Ga₅P₂As₂Sb (C2) was studied in DFT-PBEsol, where its volume equals 22.6 Å³ per atom.
Within DFT-PBEsol, GaFeMn₂ (Fm-3m) is found to have a volume of 12.0 Å³ per atom.